First-principles data

Co2OS (P-6m2), at 2.5 GPa; BLYP; mean Fermi velocity: 1.793 10⁵ m/s